Within DFT-LDA, layered perovskite Sr$_{5}$Ti$_{4}$O$_{13}$ (Ruddlesden-Popper type) with Ca occupying 4 of the Sr sites in every 2 formula units (lowest-energy arrangement found, stress-free, space group C2221, axes of the ideal Ruddlesden-Popper cell with a ≤ b, single domain at 0 K, clamped strain) (remark: the same calculation in r2SCAN+rVV10 missed its lab check; functionals disagree over twofold along one direction) is found to have a static relative permittivity ε$_{r}$ (lowest principal value) of 45.4, an intermediate principal static relative permittivity of 160 and a maximum static dielectric eigenvalue ε$_{max}$ of 199. V_Si + 4 H near the Si$_{3}$N$_{4}$/Si(001) interface (3.8 angstroms inside the silicon from interface 1) was studied in HSE06 hybrid DFT (remark: one site in one model; shallow levels aren't counted), where its charge state stable for all Fermi levels in the Si band gap equals 0.00 e. The recoil ejection of HfF from the surface of fluorinated monoclinic HfO$_{2}$(001) (7.6 bridging F per nm²) after a further 0.9 replacements per nm² of O by 2 F (HfF (bridging ligands included) given a 27.05 eV kick normal to and out of the surface, 5 Hf-O, 1 Hf-F and 1 F-Hf bonds to the surface, Hf lying 2.23 Å below the top atom, 1.06 nm² lateral cell, 0 K, one MD run, desorbing fragment = kicked atoms with retained ligands, minus any that broke loose) was studied in r2SCAN molecular dynamics, where its restoring (binding) force on the ejecting fragment at 87.99 fs equals 4.26 eV/Å, its restoring (binding) force on the ejecting fragment at 104.06 fs equals 4.88 eV/Å, its restoring (binding) force on the ejecting fragment at 124.35 fs equals 1.72 eV/Å, its restoring (binding) force on the ejecting fragment at 146.35 fs equals -0.53 eV/Å, its restoring (binding) force on the ejecting fragment at 167.07 fs equals 3.15 eV/Å and its restoring (binding) force on the ejecting fragment at 191.78 fs equals 0.16 eV/Å. Si-site Rh (Rh$_\text{Si}$) in beta-Si$_{3}$N$_{4}$ in P6$_{3}$/m (charge -1, spin 1, about C1 symmetry, nucleus: Si with 4 N at 1.68 to 1.77 Å, 2.85 Å from the atom with the most spin) was studied in r2SCAN on HSE06 geometries (remark: the isotropic part lacks core polarization), where its isotropic HFCC of ²⁹Si equals 4.54 MHz and its b(²⁹Si) (A∥ = a + 2b) equals -0.76 MHz. gaseous TaBr4 (name: tantalum tetrabromide) was studied in binary-encounter-Bethe (BEB) theory on G0W0 levels//ωB97X-D3(BJ) (remark: not checked against measurements), where its 50 eV total electron ionisation (EI) cross-section equals 21.5 Å², its 70 eV total electron ionisation (EI) cross-section equals 21.7 Å², its 100 eV total electron ionisation (EI) cross-section equals 20.3 Å², its 200 eV total electron ionisation (EI) cross-section equals 15.2 Å², its 500 eV total electron ionisation (EI) cross-section equals 8.51 Å² and its 1000 eV total electron ionisation (EI) cross-section equals 5.06 Å². an O vacancy near the interface of amorphous Al$_{2}$O$_{3}$ on single-layer MoS$_{2}$ (molecular O$_{2}$ reference state, Fermi level at E$_{v}$ of the MoS$_{2}$ monolayer, site bonded to 3 Al lying 4.4 Å into amorphous Al$_{2}$O$_{3}$ from interface 1) was studied in HSE06+D3(BJ) (remark: one site in one model; includes a wider rearrangement of the stack; not converged with the cell's size; a lower structure may be missing; not checked against measurements), where its E^f (q = +2) equals 1.52 eV. a single C atom inserted into amorphous Ru$_{37}$Ta$_{37}$N$_{26}$ (no ZPVE, mean of per-cell values) was studied in PBEsol on rescaled r2SCAN geometries (remark: not checked against measurements; an unconverged hop may be higher; a cell of the glass isn't fully settled; the settled glass's own saddles weren't calculated, which makes the barrier unsure; for H in metallic glasses such barriers are mostly above the measured ones; a learned potential made the glass), where its permeation activation energy E$_{perm}$ per atom, with bulk diamond as carbon reference equals 1.61 eV and its activation barrier for diffusion equals 2.06 eV. Within rev-vdW-DF2, the reaction 2 MoF6(g) + 4 (CH3)2NNH2(g) → Mo2N(s) + 4 CH3NCH2(g) + 3/2 N2(g) + 12 HF(g) (remark: this method missed its lab check, putting depositions too far uphill) is found to have a reaction energy (electronic) of 3.97 eV, a Gibbs reaction energy at 200 °C, all gases at 1 bar each of -5.02 eV, a Gibbs reaction energy at 300 °C, all gases at 1 bar each of -6.70 eV and a Gibbs reaction energy at 400 °C, all gases at 1 bar each of -8.40 eV. C-site Cr (Cr$_\text{C}$) in 4H-SiC in P6$_{3}$mc (1 × 10²⁰ cm⁻³ neutral defects at C k sites of the 4H polytype, 2 unpaired electrons each, off-site Cr after relaxation (similar to a vacancy–interstitial pair), isotropic average) was studied in r2SCAN + T-matrix and Boltzmann transport (remark: this method missed its lab check; leaves out scattering by the defect's spin or reorientation), where its lattice thermal conductivity (LTC) at T = 200 K equals 273 W/m-K, its lattice thermal conductivity (LTC) at T = 400 K equals 118 W/m-K and its lattice thermal conductivity (LTC) at T = 600 K equals 81.1 W/m-K. the reaction MoCp2Cl2* → Mo(cyclo[CCHCHCHCH])CpCl2* + H* on Mo(110) precovered with 11.4 Si per nm² (slab cell with a surface area of 1.75 nm²) was studied in r2SCAN+rVV10//rev-vdW-DF2 (remark: the same calculation in rev-vdW-DF2 missed its lab check on clean surfaces' barriers; the surface itself rearranges), where its E$_{TS}$ − E$_{IS}$, with the adsorbed reactant as initial state equals 1.21 eV and its apparent activation energy relative to the gas-phase reactant equals -0.27 eV. Within r2SCAN on HSE06 geometries, a Ti–Be defect pair (Ti$_\text{Al}$–Be$_\text{Al}$) in AlN (charge +1, spin 1/2, about Cs symmetry, nucleus: N with 4 Al at 1.89 Å, 2.89 Å from the atom with the most spin) (remark: in a test radical the isotropic part was over 25% off the all-electron value) is found to have an isotropic part of the nitrogen-14 hyperfine tensor of 4.51 MHz and a ¹⁴N anisotropic hyperfine constant b (A∥ = a + 2b) of 2.86 MHz. An ordered monolayer of the phosphonic acid C12H27O3P (R-PO(OH)2 → RPO3H* + ½ H2, R = dodecyl) on clean ZrN(100) surface was studied in r2SCAN+rVV10 on rev-vdW-DF2 geometries (remark: not checked against measurements; a small difference, which magnifies errors), where its energy change per molecule added on taking the packing density from 3.18 to 3.82 per nm² (negative if energy is released) equals -5.4 eV and its energy change per molecule added on taking the packing density from 3.82 to 4.77 per nm² (negative if energy is released) equals -4.9 eV. B on O's site in MgO in Fm-3m (neutral, 3 unpaired electrons, 1e20 defects/cm³) was studied in HSE06 (partly with r2SCAN force constants) + T-matrix and Boltzmann transport (remark: the same calculation in r2SCAN missed its lab check; leaves out scattering by the defect's spin or reorientation), where its lattice thermal conductivity reduction at room temperature equals 14 % and its increase in thermal resistivity at room temperature equals 3.1 m K/kW. Within r2SCAN with HSE06 band edges, Ca on Ga's site in beta-Ga2O3 in C2/m (on the 4i site with 6 O neighbours at a mean 2.00 Å) (remark: this method missed its lab check) is found to have a highest thermodynamically stable charge state of 1 e. Within optB86b-vdW on r2SCAN geometries, the Sc interstitial (Sc$_\text{i}$) in Ta$_{4}$N$_{5}$ in I4/m (remark: not checked against measurements) is found to have an E$_{sol}$(Sc) vs. bulk Sc of -1.87 eV. Within DFT-LDA, NaCl-type SrO with 1 Ba substituted for Sr per 16 formula units (space group Im-3m, no applied stress, a ≤ b ≤ c in the pseudocubic setting) (remark: the same calculation in r2SCAN+rVV10 missed its lab check) is found to have a frequency of the a-polarised soft phonon of 192 1/cm, a polar soft-mode frequency ω$_{SM}$ along b of 192 1/cm, a frequency of the c-polarised soft phonon of 192 1/cm, a proportion of the ionic dielectric response along a arising from the soft phonon of 0.29, a relative contribution of the soft mode to the lattice dielectric constant along b of 0.29 and a c-axis soft-mode contribution normalized to the c-axis ionic dielectric constant of 0.29. A Ga atom (bonded to 4 O; 2.24 Å from the defect) at an O vacancy (charge +2; the missing O was bonded to 3 Ga; nearest metals Ga at 1.4 Å, Ga at 2.2 Å, Ga at 2.4 Å, Ga at 3.4 Å and Ga at 3.5 Å) in amorphous InGaO_x (In/Ga = 1/5) was studied in HSE06 on r2SCAN geometries (remark: such values missed their lab check; a learned potential made the glass; the structure isn't a minimum in HSE06; includes a lasting rearrangement of the glass), where its gallium-71 quadrupolar coupling C_Q equals 22.2 MHz. Within PBEsol on HSE06 geometries, Sn on Si's site next to interstitial Cu in α-quartz SiO2 in P3221 (charge 0, spin 1/2, about C1 symmetry, nucleus: O with 1 Si at 1.61 Å, 1 Cu at 1.97 Å and 1 Sn at 2.10 Å, 2.1 Å from the atom with the most spin) (remark: this charge is never the stable one) is found to have a ¹⁷O A$_{iso}$ of -25.1 MHz, an electron–nuclear dipolar coupling constant T for ¹⁷O (A∥ = A$_{iso}$ + 2T) of -2.28 MHz and a Voronoi spin population of the atom of 0.014 electrons. gaseous W(OH)3Cl3 was studied in ωB97X-D3(BJ), where its molecular dipole moment equals 0.56 D. the gas-phase dissociative ionization e⁻ + Ag(MeCp) → Ag⁺ + MeCp + 2 e⁻ was studied in CCSD(T)//ωB97X-D3(BJ) (remark: not checked against measurements), where its thermodynamic threshold energy at 0 K equals 9.06 eV. Within HISS, an O vacancy in amorphous In-La oxide (In:La = 5:1) (12 sampled sites that can trap electrons, Fermi level at the conduction band minimum) (remark: a learned potential made the glass; not checked against measurements) is found to have a fraction of sites with stable charge state 0 of 58 % and a fraction of sites with stable charge state +2 of 42 %. An O atom (bonded to 3 Ga; 3.64 Å from the defect) at an O vacancy (charge +2; the missing O was bonded to 3 Ga; nearest metals Ga at 1.9 Å, Ga at 2.6 Å, Ga at 2.8 Å, Ga at 3.0 Å and Ga at 3.0 Å) in amorphous Ga-Zn oxide (Ga:Zn = 5:1) was studied in LAK on r2SCAN geometries (remark: such values missed their lab check; a learned potential made the glass; includes a lasting rearrangement of the glass), where its C_Q(¹⁷O) equals 5.60 MHz. Within GGA-PBEsol, diffusion of aluminum along the Σ3 (112)[1$\bar{1}$0] symmetrical tilt grain boundary in face-centered cubic rhodium (remark: the same calculation in r2SCAN missed its lab check) is found to have a segregation energy from the Rh lattice interior, most stable bulk site as reference (negative = stable segregation) of -0.11 eV. the initial intermediate of water attack on the Si-O bond in Si(OSiH$_{3}$)(OH)$_{2}$-OSiH$_{3}$, a cluster model for SiO$_{2}$, in aqueous solution (2 further explicit waters, in pure water, associative path; at this point: adduct) was studied in ωB97M-V/SMD//B3LYP-D4, where its bond order (Wiberg) of the Si–O linkage to the departing fragment equals 0.68, its partial charge on the central Si from IAO population analysis equals 1.89 e and its IAO partial charge of the leaving oxygen atom equals -1.02 e. Within HISS, Zn-site Ru (Ru$_\text{Zn}$) in ZnO (N↑ − N↓ equivalent to 0 μB at q = +2 and 1 μB at q = +1, higher-lying local minimum at q = +1) (remark: a lower electronic state was found; such barriers missed their lab check, and real ones can be far lower) is found to have a Marcus barrier height for electron trapping at the defect with charge +2 of 0.00 eV, a classical thermal barrier for hole capture from the 1D configuration-coordinate model, starting charge state +1 of 0.14 eV and a Marcus-theory energy barrier to hole capture, initial charge +1 of 0.11 eV. A B-on-N antisite (B$_\text{N}$) in cubic BN (charge -1, spin 1/2, about C3v symmetry, nucleus: B with 4 N at 1.56 to 1.57 Å, 4.02 Å from the atom with the most spin, mean of 3 alike) was studied in r2SCAN on HSE06 geometries, where its ¹¹B quadrupolar coupling constant C$_{Q}$ equals -0.09 MHz and its Voronoi spin population of the atom equals 0.012 electrons. CH$_{2}$NCH adsorbate on the Si-terminated (011) surface of IrSi (axis setting b < a < c) precovered with 7.6 Si atoms per nm² (slab cell with a surface area of 1.57 nm²) was studied in optB88-vdW//rev-vdW-DF2 (remark: the same calculation in rev-vdW-DF2 missed its lab check on clean surfaces), where its ΔE$_{f}$ (vs. CH$_{4}$(g), NH$_{3}$(g), H$_{2}$(g)) equals 1.39 eV and its change in adsorption energy relative to the clean surface (positive = weaker binding) equals -1.14 eV. An O atom (neighbours Zn at 2.11 Å (which has 4 O), In at 2.14 Å (6 O), In at 2.23 Å (5 O), In at 2.26 Å (5 O)) in amorphous InZnO_x (In/Zn = 1/1) (defect-free, melt-quenched sample 7, broadened by 1 eV, energy scale aligned to the experimental peak of ZnO) was studied in r2SCAN with a full core hole (remark: such values missed their lab check; a learned potential made the glass), where its leading-edge position of the O K-edge XAS at σ$_{abs}$ = 0.25 Mb equals 531.41 eV, its absorption-weighted mean photon energy ⟨E⟩ at the O K edge from 528 to 548 eV equals 538.28 eV, its 1st peak energy in O K-XANES (of 3 peaks) equals 532.8 eV, its hν at the 2nd of 3 O K-edge absorption maxima equals 537.8 eV and its position of the 3rd of 3 oxygen K-edge X-ray absorption peaks equals 546.5 eV. Within harmonic transition-state theory on r2SCAN+rVV10//rev-vdW-DF2, the reaction NH2* + O* → NH* + OH* on Ir(100) (remark: the same calculation in rev-vdW-DF2 missed its lab check on barriers; a lower minimum lies just before the saddle) is found to have a base-10 logarithm of the per-site forward rate constant in s⁻¹ at 200 °C and unit coverages of 10.4, a base-10 logarithm of the per-site forward rate constant in s⁻¹ at 300 °C and unit coverages of 10.8 and a base-10 logarithm of the per-site forward rate constant in s⁻¹ at 400 °C and unit coverages of 11.0. the HF-mediated cleavage, with H$_{3}$PO$_{4}$, of the Si–O bond in the SiO_xN_y cluster Si(NH$_{2}$)$_{2}$(OH)–OSiH$_{3}$ in aqueous solution (3 more waters included explicitly, 1 mol dm⁻³ etchant with its components already associated, proceeds associatively) was studied in r2SCAN-D4/SMD//B3LYP-D4 (remark: this method missed its lab check; in ωB97M-V/SMD it lies below a neighboring minimum, so is no barrier from that side), where its relative Gibbs energy of TS4 (hydrogen transfer, 25 °C, separated reactants taken as zero) equals -84.2 kJ/mol and its G$_{rel}$ (TS5, H transfer, 25 °C, zero at separated reactants) equals -77.7 kJ/mol. Within transition-state theory on RPBE//r2SCAN+rVV10, the etch step (*Ge)(*GeH)2Ge(OH) + HF(g) → (*GeH)2GeF(OH) + *GeH (HF breaking the Ge-Ge back bond) on Ge(110) surface with each topmost Ge atom bonded to one H atom (A$_{cell}$ = 1.36 nm²) (remark: r2SCAN+rVV10 missed its lab check on barriers) is found to have a log10 of the forward rate per vacant site (s⁻¹) from the gas at a reactant partial pressure of 1 Torr and 25 °C of -21.7, a log10 of the forward rate per vacant site (s⁻¹) from the gas at a reactant partial pressure of 1 Torr and 250 °C of -11.0, a log10 of the forward rate per vacant site (s⁻¹) from the gas at a reactant partial pressure of 1 Torr and 600 °C of -5.2, a log₁₀ of the surface reaction rate constant k (s⁻¹) from the adsorbed state at 25 °C of -16.6 and a log₁₀ of the surface reaction rate constant k (s⁻¹) from the adsorbed state at 250 °C of -4.1. An N vacancy (charge +3; 3.5 Å into the Al0.25Ga0.75N from the interface at the Ga face (0001) of GaN; nearest its centre are Ga at 2.4 Å, Ga at 2.4 Å and Ga at 2.4 Å) in a stack of Al$_{0.25}$Ga$_{0.75}$N grown pseudomorphically on GaN(0001) was studied in PBEsol on HSE06 geometries (remark: atoms' shifts narrowly missed their lab check; one small model of the interface; the alloy is an ordered stand-in), where its initial-state contribution to the defect-induced Ga 2p binding-energy shift ΔE$_{B}$, averaged over 3 atoms at a distance of 2.4 Å from the defect center equals 1.93 eV, its Al 2p ΔBE due to the defect (initial state, single atom, r = 2.7 Å from the defect centre) equals 1.44 eV, its initial-state contribution to the defect-induced N 1s binding-energy shift ΔE$_{B}$, averaged over 3 atoms at a distance of 3.1 Å from the defect center equals 0.89 eV, its defect-induced initial-state N 1s binding-energy shift averaged over 6 atoms 3.2 Å from the defect center (lower-valued of 2 site types at that distance) equals 1.22 eV, its mean initial-state N 1s core-level shift (CLS) in binding energy due to the defect for 3 atoms at 3.2 Å from its centre (higher in value of 2 inequivalent sets there) equals 1.29 eV and its Al 2p ΔBE due to the defect (initial state, single atom, r = 3.2 Å from the defect centre) equals 1.18 eV.